Q: What does r2SCAN give for Mn2Rh3Sb in #164?
A: The magnitude of the Mn spin magnetic moment with spin-orbit coupling is 4.00 μ_B and the net spin moment with SOC is 9.99 μB per formula unit.

Q: What does r2SCAN give for Ca2CoSn2 in #12?
A: The magnitude of the Co spin magnetic moment with spin-orbit coupling is 1.80 μ_B.

Q: What does r2SCAN give for Cs2Rb2PtO4 in C2/m?
A: The magnitude of the Pt spin magnetic moment with spin-orbit coupling is 0.59 μ_B.

Q: What does r2SCAN+rVV10 give for Tl2BaNbBr8 in #10?
A: The magnitude of the Nb spin magnetic moment with spin-orbit coupling is 0.70 μ_B.

Task: estimate the r2SCAN result for Rb2PtNpO6 in #139.
Answer: magnitude of the Pt spin magnetic moment with spin-orbit coupling 0.34 μ_B, magnitude of the Np spin magnetic moment with spin-orbit coupling 0.28 μ_B and net spin moment with SOC 0.76 μB per formula unit

Task: estimate the r2SCAN result for Ba4UPu3O12 in #12.
Answer: magnitude of the U spin magnetic moment with spin-orbit coupling 0.82 μ_B

Task: estimate the r2SCAN result for Cr3Te2S2 in #12.
Answer: magnitude of the Te spin magnetic moment with spin-orbit coupling 0.17 μ_B and net spin moment with SOC 10.01 μB per formula unit

Task: estimate the r2SCAN+U result for KIn2NpI6 in #146.
Answer: magnitude of the Np spin magnetic moment with spin-orbit coupling 3.74 μ_B and net spin moment with SOC 3.89 μB per formula unit